TiTe3 in P21/m | r2SCAN+D3(BJ) | density 6.605 g/cm³ | nearest-neighbor distance averaged over all atoms 2.809 Å | length of lattice vector a 5.889 Å | b-axis lattice constant 3.744 Å | lattice constant c 9.957 Å | β (conventional cell) 99.45 °
WFe5Al4(101) slab in P4/mmm, 5.6 Å film | DFT (r2SCAN) | density of states within about 0.2 eV of the Fermi energy 0.568 states/eV per atom | spin polarisation near the Fermi level -6.23 % | maximum atom-resolved spin moment 3.063 μB
Heusler ScNi2Ga(110) slab, 4.2 Å film | PET-OMat-S (machine-learned potential) | surface formation energy 1.14 J/m^2
Ca3Au2Zn2Sb4 in P-3m1, neutral vacancy on the calcium sublattice (V_Ca) (12-fold site), 44-atom cell | DFT (PBEsol) | density of states within about 0.4 eV of the Fermi energy 0.179 states/eV per atom
Au4In5Sn3 in Cm, aluminum at the indium position (Al_In) (site 3 of 5), 1 in 15 | DFT (PBEsol) | density of states within about 0.4 eV of the Fermi energy 0.344 states/eV per atom
lanthanum tantalate (LaTaO4) in I41/a, (001) facet, 5.7 Å film | N12-SX | IP 7.63 eV
calcium tellurate (CaTeO4) in I41/a, neutral vacancy on the oxygen sublattice (V_O), 24-atom cell | HSE06@PBE | calculated largest gap near EF 3.777 eV | calculated highest occupied to lowest unoccupied eigenvalue gap 3.777 eV
SrCu2O3 in Cmmm, Au substituting for Cu, 1 in 12 | DFT (r2SCAN) | length of lattice vector a 3.976 Å | b-axis lattice constant 11.54 Å | lattice constant c 3.502 Å | doped-site bond distance d_avg, averaged over the 4 nearest neighbours 2.034 Å | per-atom volume change ΔV/V0 1.518 %
Ba4Ag2O in P21/m, neutral vacancy on the barium sublattice (V_Ba) (14-fold site), 28-atom cell, from the pure elements | BLYP (remark: doubtful: it includes the strain energy of another functional's geometry) | defect formation energy 1.84 eV
Ta5Al3 in Fmmm, hafnium at the tantalum position (Hf_Ta) (14-fold site), 1 in 20 | DFT (r2SCAN) | length of lattice vector a 9.628 Å | b-axis lattice constant 9.639 Å | lattice constant c 11.78 Å | doped-site bond distance d_avg, averaged over the 14 nearest neighbours 3.007 Å | per-atom volume change ΔV/V0 0.731 %
Ti5Co3Al2 in P4/mmm | DFT (PBEsol) (remark: doubtful: it relaxed to a cell whose proportions differ from the given one's by over 8%) | elastic modulus C13 116.5 GPa | elastic modulus C33 194.9 GPa | elastic modulus C44 73.07 GPa | maximum atom-resolved spin moment 0.538 μB | Hill-averaged Poisson ratio 0.317 | isotropic aggregate VP 6.341 km s⁻¹
tin ditelluride (SnTe2) in P63mc, aluminum at the tin position (Al_Sn), 1 in 8 | optB86b-vdW (remark: doubtful: it includes the strain energy of another functional's geometry) | ΔE_sub -0.49 eV